Calculated properties

With r2SCAN+rVV10 with HSE06 band edges, we obtain for an oxygen-on-sulfur substitution in Tl4SiS4 (Cc) (at (0.47, 0.06, 0.62) on Wyckoff site 4a, growth optimized to form this defect) (remark: further charges may be stable) a formation energy with Fermi level at valence band top (charge 0) of 1.05 eV and a formation energy with Fermi level at valence band top (charge -2) of 5.77 eV.
With DFT (r2SCAN), we obtain for the (21-30) surface of VS (P63/mmc) (ending in S over 2 V, S and S) a filled surface states above valence top of 0.12 eV, an empty surface states below conduction bottom of 0.52 eV and a tensile surface stress averaged over directions of 0.3 N/m.
With DFT (r2SCAN), we obtain for SrRuF6 (10-1) (P-1) (F-terminated, with F and F beneath, from the bulk band edges) an ionization energy of 6.92 eV.
With r2SCAN+rVV10, we obtain for the (110) surface of Sr2Au2Bi (Cmmm) (ending in Sr over Au) an outer atoms move out from slab middle (Sr) of -0.32 Å.
With r2SCAN+rVV10, we obtain for KLi2(OH)3 (10-1) (P2_1/m) (H-terminated, with KH beneath, from the bulk band edges) an ionization energy of 4.65 eV.
Calculations on Al and Ni on each other's sites in Ni3Al4 (Ia-3d) (charge: 0) with DFT (r2SCAN) yield an energy to exchange two nearby atoms of 2.52 eV.
Calculations on a magnesium interstitial in Mg3Al14O24 (Cm) (at the allowed chemical potentials that minimize its formation energy) with r2SCAN with HSE06 band edges yield a formation energy with Fermi level at valence band top (charge +2) of -8.71 eV.
Experimentally, YB12 (Fm-3m) has a work function of 4.6 eV. Calculations on the (110) surface of YB12 (Fm-3m) (ending in 5 B over 5 B) with DFT (r2SCAN) yield a work function of 5.36 eV.
With r2SCAN+rVV10, we obtain for the (0001) surface of CaAl2Si2-type BaCd2As2 (P-3m1) (ending in Cd over As) a surface energy of 0.67 J/m².
With r2SCAN with HSE06 band edges, we obtain for a nitrogen-on-oxygen substitution in NdMoO4Br (P-1) (Wyckoff 2i, x = 0.19, y = 0.43, z = 0.7, growth conditions giving the defect its lowest formation energy) (remark: further charges may be stable) a formation energy with Fermi level in mid gap of 2.22 eV.
Calculations on BaGe7P12 (02-21) (R-3) (terminated by a half-occupied layer of Ge, with P beneath) with DFT (r2SCAN) yield a surface energy of 0.73 J/m².
Calculations on an aluminum-on-hafnium substitution in 1T-hafnium diselenide (at the allowed chemical potentials that minimize its formation energy) with r2SCAN+rVV10 with HSE06 band edges yield a formation energy with Fermi level in mid gap of 0.44 eV.